Within r²SCAN, Cs6B2S5O (space group Pm, monoclinic) is found to have a highest Gamma-point phonon wavenumber of the calculated cell of 1309 cm-1 and a ΔE_mix vs. P63/m Cs3BO3 and P63/m Cs3BS3 of 0.585 meV per atom.

Within HSE06+D3(BJ), magnesium zinc chloride (MgZn2Cl6) (space group C2/m, monoclinic) is found to have a highest Gamma-point phonon wavenumber of the calculated cell of 341.4 cm-1.